First-principles data

GFN1-xTB (tight binding) gives GeBi4Te7 (space group P-3m1) (uniaxial [11-20] strain of -2.4%) a volume of 28.7 Å³/atom.
HISS predicts that MnFeInGa (space group Pmmm) (remark: doubtful) has a volume of 16.8 Å³/atom.
r²SCAN gives ordered Ga0.625Al0.375Sb0.5As0.5 (space group Amm2) (uniaxial [100] strain of +3%) a volume of 26.3 Å³/atom.
r2SCAN+SOC predicts that Pd3Mg2Sb (space group P-3m1) (biaxially strained by -1.2% in the (0001) plane) has a volume of 16.3 Å³/atom.
r2SCAN+rVV10 gives Be3HgSe3Te (space group P3m1) a volume of 21.2 Å³/atom.
r2SCAN+rVV10+SOC gives InTlCaCl4 (space group Cm) a volume of 29.0 Å³/atom.
GGA-PBEsol predicts that AlZnHgSc (space group F-43m) has a volume of 17.9 Å³/atom.
HSE gives PdBaGe3 (space group I4mm) (uniaxial [110] strain of -3%) a volume of 21.4 Å³/atom.